Computed values

InGaZnO4 (space group P2/m, no. 10), Rh-on-Ga substitution, Ga and Zn ordered in rows, charge -1, spin 1/2, about Cs symmetry, nucleus: In with 6 O at 2.15 to 2.23 Å, 3.63 Å from the atom with the most spin, mean of 2 alike; DD-PBE0 on HSE06 geometries; quadrupole coupling eQVzz/h of ¹¹⁵In: 172 MHz; net spin on the atom (in its Voronoi cell): 0.000 electrons
bixbyite In2O3, Al-on-In substitution next to a Mo-on-In substitution, charge +1, spin 1, on the In site with 6 O at a mean 2.18 Å and the In site with 6 O at a mean 2.19 Å, about C1 symmetry, nucleus: In with 6 O at 2.16 to 2.28 Å, 3.38 Å from the atom with the most spin; PBEsol on HSE06 geometries (remark: not a gapped ground state in this method); quadrupole coupling eQVzz/h of ¹¹⁵In: 174 MHz; net spin on the atom (in its Voronoi cell): 0.018 electrons